Calculated properties

G0W0+BSE run on InCdF3 (#221) finished: binding energy of the lowest direct exciton = 0.612 eV, energy of the lowest bright exciton = 5.056 eV, refractive index at 589 nm with excitons = 1.861
HSE06+BSE run on AgIn2AlF6 (#225) finished: binding energy of the lowest direct exciton = 1.293 eV, energy of the lowest bright exciton = 3.473 eV, refractive index at 589 nm with excitons = 2.120
G0W0+BSE run on K2GeBr4 (C2/m) finished: binding energy of the lowest direct exciton = 0.613 eV, refractive index at 589 nm with excitons = 2.125
HSE06+BSE run on K2LiGaF6 (#225) finished: binding energy of the lowest direct exciton = 2.220 eV, energy of the lowest bright exciton = 7.305 eV, refractive index at 589 nm with excitons = 1.523
HSE06+BSE run on Cs2RbWO3F3 (#146) finished: binding energy of the lowest direct exciton = 3.041 eV, energy of the lowest bright exciton = 4.471 eV, refractive index at 589 nm with excitons = 1.729
G0W0+BSE run on KInW2O8 (#164), lattice parameters set to RbInW2O8 values finished: binding energy of the lowest direct exciton = 2.363 eV, energy of the lowest bright exciton = 4.633 eV, refractive index at 589 nm with excitons = 1.735
HSE06+BSE run on NaAuF2 (P63/mmc), on the lattice of NaAgF2 finished: binding energy of the lowest direct exciton = 0.733 eV
HSE06+BSE run on YVO4 (I41/amd), +1.5% uniaxial strain along [001] finished: binding energy of the lowest direct exciton = 1.075 eV, energy of the lowest bright exciton = 3.846 eV, refractive index at 589 nm with excitons = 2.123 [experiment: unstrained YVO4 (tetragonal, I41/amd): refractive index = 2.1 (single crystal, average index)]
HSE06+BSE run on KIF6 (#148) finished: binding energy of the lowest direct exciton = 2.127 eV, energy of the lowest bright exciton = 3.071 eV, refractive index at 589 nm with excitons = 1.760
HSE06+BSE run on CH3Cl (Cmc21), at 1.5 GPa finished: binding energy of the lowest direct exciton = 2.486 eV, energy of the lowest bright exciton = 6.358 eV, refractive index at 589 nm with excitons = 1.760
HSE06+BSE run on La2CN2O2 (#164) (remark: doubtful) finished: binding energy of the lowest direct exciton = 0.774 eV, refractive index at 589 nm with excitons = 2.089
HSE06+BSE run on HfGeO4 (I41/a), -1.2% biaxial strain in the (001) plane finished: binding energy of the lowest direct exciton = 0.425 eV, energy of the lowest bright exciton = 6.051 eV, refractive index at 589 nm with excitons = 2.100
G0W0+BSE run on C2HgN2S2 (P21/c), on the lattice of C2HgN2Se2 finished: binding energy of the lowest direct exciton = 1.596 eV, refractive index at 589 nm with excitons = 1.864
HSE06+BSE run on Li2O (Pnma), +1.6% uniaxial strain along [100], other dimensions held finished: binding energy of the lowest direct exciton = 0.935 eV, energy of the lowest bright exciton = 6.504 eV, refractive index at 589 nm with excitons = 1.799 [experiment: unstrained Li2O (Fm-3m): refractive index = 1.644 (at 589.3 nm, 293 K)]
HSE06+BSE run on Sr2SCl2 (P-3m1) finished: binding energy of the lowest direct exciton = 1.060 eV, energy of the lowest bright exciton = 4.175 eV, refractive index at 589 nm with excitons = 1.972
HSE06+BSE run on CaZrO3 (#161) finished: binding energy of the lowest direct exciton = 0.761 eV, energy of the lowest bright exciton = 5.554 eV, refractive index at 589 nm with excitons = 2.135 [experiment: CaZrO3 (orthorhombic perovskite, Pnma): refractive index = 2.05 (at 589 nm, least principal value)]